First-principles data

Within DFT (r2SCAN), LaTmS3 in P21/m (remark: 4f levels left out) is found to have a first-order pressure coefficient of the electronic gap of -37.6 meV/GPa, a theoretical V(dE_g/dV) of 3.01 eV, a theoretical slope of the minimum direct gap vs. ln(V/V_0) of 3.01 eV and a bulk modulus B of 80.0 GPa.

Within DFT (r2SCAN), Cu15Nb2V3S20 in P-42m is found to have a ΔE_hull of 1 meV per atom, a cohesion energy of 4.33 eV atom⁻¹ and a volumetric mass density of 4.03 g/cc.